Sn2Pb3Si3 (P3m1), (11-20) surface, 6.6 Å film by PET-OMat-S (machine-learned potential) -> surface energy 0.13 J/m2
CuHf2Ni(010) surface (#38), 9.7 Å thick layer by optB88-vdW (remark: doubtful: it includes the strain energy of another functional's geometry) -> surface energy 2.00 J/m2
WZ indium phosphide(11-20) surface, 8.3 Å thick layer by DFT (PBE) (remark: doubtful: it includes the strain energy of another functional's geometry) -> surface energy 0.51 J/m2 [measured: InP (F-43m): surface energy 0.86 J/m² (single crystal, (110) face, indentation bend fracture)]
epsilon-tantalum nitride(10-10) surface (#189), 12.0 Å thick layer by DFT (PBEsol) -> surface energy 3.00 J/m2
hafnium oxide (HfO2) (#137), (100) facet, 7.2 Å thick layer by SevenNet-0 (machine-learned potential) -> surface energy 0.97 J/m2
sphalerite zinc telluride(110) surface, 17.2 Å thick layer by DFT (PBEsol) -> surface energy 0.34 J/m2 [measured: surface energy 0.56 J/m² ((110) face, fracture energy, fracture experiments)]
tantalum disilicide (TaSi2) (#139), (001) facet, 8.2 Å thick layer by DFT (PBEsol) -> surface energy 2.17 J/m2
Al3NAs2 (I-4m2), (100) surface, 9.4 Å film by revTPSS (remark: doubtful: it includes the strain energy of another functional's geometry) -> surface energy 0.63 J/m2
zirconium dodecaboride (ZrB12) (#225), (001) facet, 11.1 Å thick layer by PET-OMAD-S (machine-learned potential) -> surface energy 3.54 J/m2
PtPb (P63/mmc), (10-10) surface, 11.2 Å film by DFT (PBE) (remark: doubtful: it includes the strain energy of another functional's geometry) -> surface energy 0.62 J/m2
ordered InP0.4As0.2Sb0.4(010) surface (#8), 8.7 Å thick layer by r2SCAN+D3(BJ)-ATM (remark: doubtful: it includes the strain energy of another functional's geometry) -> surface energy 0.61 J/m2
ordered Ta0.5Nb0.5Al3(010) surface (#12), 5.8 Å thick layer by DFT (PBE) -> surface energy 2.00 J/m2